{"formula": "interstitial C near the interface of SiO2 on the polar faces of 4H-SiC (model 3)", "case": "5.0 Å into the amorphous SiO2 from interface 2, the C face, (000-1), of 4H-SiC against SiO2, bonded to 1 O + 1 Si at charge +2, bonded to 1 O + 2 Si at charge -2", "xc": "HISS", "remark": "one site in one model; includes a wider rearrangement of the stack; the defect moves or rebonds away from this site; the same calculation in HSE06 missed its lab check", "effective correlation energy U (negative for negative-U behavior), charge state -1 [eV]": 1.16}